Q: What does r²SCAN give for Zn15Cu4Mn (space group P4/mmm)?
A: The energy of formation is -0.06 eV per atom.

Q: What does r²SCAN give for BaAlP2O8 (space group P-3m1)?
A: The energy of formation is -2.74 eV per atom.

Q: What does r²SCAN give for Ir2AuS4 (space group Fd-3m)?
A: The energy of formation is -0.39 eV per atom.

Q: What does r²SCAN give for Nb3Ag2TeSe6 (space group Amm2)?
A: The energy of formation is -0.75 eV per atom.